{"formula": "elementary step Rh(CH2CHCH2)* → Rh(CH2CHCH)* + H* at the Al/Rh-terminated (110) surface of RhAl", "xc": "rev-vdW-DF2", "r(C···H) of the scissile bond in the transition structure [angstrom]": 1.68, "ν‡ (magnitude of the imaginary frequency, fixed slab) [cm-1]": 729, "transition-state net Bader charge of the adsorbate [e]": -1.21, "zero-point energy contribution to the forward activation barrier [eV]": -0.18}
{"formula": "surface reaction CH3O_ads → HCHO_ads + H_ads on single-crystal Ir(111)", "xc": "rev-vdW-DF2", "r(C···H) of the scissile bond in the transition structure [angstrom]": 1.66, "ν‡ (magnitude of the imaginary frequency, fixed slab) [cm-1]": 475, "transition-state net Bader charge of the adsorbate [e]": -0.20, "zero-point energy contribution to the forward activation barrier [eV]": -0.17}
{"formula": "surface reaction C2H5_ads → CH3CH_ads + H_ads on single-crystal Mo(321)", "xc": "rev-vdW-DF2", "r(C···H) of the scissile bond in the transition structure [angstrom]": 1.49, "ν‡ (magnitude of the imaginary frequency, fixed slab) [cm-1]": 874, "transition-state net Bader charge of the adsorbate [e]": -0.80, "zero-point energy contribution to the forward activation barrier [eV]": -0.16}
{"formula": "the reaction CCH2CH2CO* + O* → CCHCH2CO* + OH* on Ru(0001)", "xc": "rev-vdW-DF2", "r(C···H) of the scissile bond in the transition structure [angstrom]": 1.44, "transition-state H–O distance for the bond being formed [angstrom]": 1.33, "ν‡ (magnitude of the imaginary frequency, fixed slab) [cm-1]": 1547, "transition-state net Bader charge of the adsorbate [e]": -1.53, "zero-point energy contribution to the forward activation barrier [eV]": -0.16}
{"formula": "CH3CHCH3* → CH3CCH3* + H* on the Si-terminated tetragonal WSi2(112) surface", "xc": "rev-vdW-DF2", "remark": "the barrier may be too low, as DFT didn't follow the whole path", "r(C···H) of the scissile bond in the transition structure [angstrom]": 1.94, "ν‡ (magnitude of the imaginary frequency, fixed slab) [cm-1]": 447, "transition-state net Bader charge of the adsorbate [e]": -1.10, "zero-point energy contribution to the forward activation barrier [eV]": -0.17}
{"formula": "CH3N(CH2)NH2* + O* -> CH3N(CH)NH2* + OH* on W (110)", "xc": "rev-vdW-DF2", "r(C···H) of the scissile bond in the transition structure [angstrom]": 1.65, "transition-state H–O distance for the bond being formed [angstrom]": 1.24, "ν‡ (magnitude of the imaginary frequency, fixed slab) [cm-1]": 1375, "transition-state net Bader charge of the adsorbate [e]": -1.49, "zero-point energy contribution to the forward activation barrier [eV]": -0.12}
{"formula": "reaction Ni(dmap)* → Ni(CH3N(CH2)CH2CH(CH3)O)* + H* on Ni(111)", "case": "dmap: 1-dimethylamino-2-propoxide", "xc": "rev-vdW-DF2", "r(C···H) of the scissile bond in the transition structure [angstrom]": 1.59, "ν‡ (magnitude of the imaginary frequency, fixed slab) [cm-1]": 929, "transition-state net Bader charge of the adsorbate [e]": -0.18, "zero-point energy contribution to the forward activation barrier [eV]": -0.20}
{"formula": "the reaction cyclo[C(CHCH2)CCCHCH]* → cyclo[C(CHCH)CCCHCH]* + H* on Si-terminated NiSi2(111)", "xc": "rev-vdW-DF2", "r(C···H) of the scissile bond in the transition structure [angstrom]": 1.64, "ν‡ (magnitude of the imaginary frequency, fixed slab) [cm-1]": 841, "transition-state net Bader charge of the adsorbate [e]": -2.27, "zero-point energy contribution to the forward activation barrier [eV]": -0.20}